Compound	Space group	Method	Electron occupation of the 4d subshell per zirconium atom	Normalized first moment of the occupied Zr 4d projected density of states about EF [eV]	Electron occupation of the 5d subshell per iridium atom	Normalized first moment of the occupied Ir 5d projected density of states about EF [eV]	Electron occupation of the 4d subshell per palladium atom	Normalized first moment of the occupied Pd 4d projected density of states about EF [eV]
Zr6IrPd	I4/mmm	r2SCAN	3.1	-1.62	8.0	-3.17	9.2	-3.79